copper dialuminide (I4/mcm), F–vacancy complex (F_i–V_Cu), in a hole beside the vacant site by RPBE + defect scattering theory (remark: not checked against measurements; another form has nearly the same energy) → Δρ0,avg/c in the dilute limit 6.76 μΩ cm per at.%